Task: estimate the optB88-vdW//r²SCAN+rVV10 result for tetraisopropoxohafnium adsorbed on a full inhibitor layer of aniline (bound by aniline + OH* → C6H6N* + H2O; 4.2 per nm²), less one molecule per cell, on amorphous HfO2 film surface with an areal OH density of 6.7/nm² (1.19 nm² cell) (remark: not checked against measurements; crowded by its periodic images; one patch of a glass that a learned potential made).
Answer: molecular adsorption energy (negative if bound) -1.41 eV

Task: estimate the transition-state theory on r²SCAN+rVV10 result for the reaction [C4H9S]* + AlEt3 → Et* + [C4H9S]AlEt2 (AlEt3 = triethylaluminium) at a full inhibitor layer of butanethiol (bound by BuSH → C4H9S* + ½ H2; 6.1 per nm²) on bare W(110) slab (1.48 nm² cell, gas at 10 Pa) (remark: not checked against measurements; an inhibitor lifts off the surface, over an unknown barrier; from a constrained structure, not a true saddle; with estimated vibrations).
Answer: log10 of the prefactor of the reaction from the adsorbed state in s⁻¹ (250 °C) 10.1 and log10 of the rate constant of the reaction from the adsorbed state in s⁻¹ (250 °C) -29.2

Q: What does RPBE//r²SCAN+rVV10 give for the reaction TiBr4 → TiBr3* + Br* on clean TiN(100) (1.16 nm² cell) (remark: r2SCAN+rVV10 missed its lab check on barriers)?
A: The activation barrier (from the adsorbed state) is 0.90 eV and the transition-state energy (relative to the separated reactants) is -1.04 eV.

Task: estimate the ωB97M-V//r²SCAN+rVV10 result for Mo(CO)6 adsorbed on Si-H-terminated α-cristobalite SiO2(101) (4.9 groups/nm²) (1.63 nm² cell) (remark: not checked against measurements).
Answer: molecular adsorption energy (negative if bound) -0.44 eV

Task: estimate the transition-state theory on r²SCAN+rVV10 result for the reaction Hf(NMe2)4 → C8H23HfN4* + H* (by C-H scission; Hf(NMe2)4 = tetrakis(dimethylamido)hafnium) at a full inhibitor layer of pentanenitrile (bound by BuCN → C5H8N* + ½ H2; 2.5 per nm²), less one molecule per cell, on bare Ru(0001) slab (1.57 nm² cell, gas at 10 Pa) (remark: not checked against measurements; a higher saddle may lie on the way; an unconfirmed saddle; with estimated vibrations).
Answer: Arrhenius activation energy of the reaction from the adsorbed state (250 °C) 0.02 eV, log10 of the prefactor of the reaction from the adsorbed state in s⁻¹ (250 °C) 13.1, log10 of the rate constant of the reaction from the adsorbed state in s⁻¹ (250 °C) 12.9 and log10 of the reaction probability per collision (250 °C) 0.0

Task: estimate the r²SCAN+rVV10 result for the reaction Ru(PhEt)(Et-chd) → Ru(Et-chd)* + PhEt* (Ru(PhEt)(Et-chd) = (1-ethyl-1,4-cyclohexadiene)(ethylbenzene)ruthenium) at a full inhibitor layer of acetylacetone (enol) (bound by Hacac → C5H7O2* + ½ H2; 2.7 per nm²), less one molecule per cell, on bare Cu(111) slab (1.48 nm² cell) (remark: not checked against measurements; from a constrained structure, not a true saddle; the inhibitors move aside, over an unknown barrier).
Answer: transition-state energy (relative to the separated reactants) -0.80 eV, activation barrier (from the adsorbed state) 0.40 eV and shift of the transition-state energy by the inhibitor (inhibited less uninhibited surface, each at its best site) -0.35 eV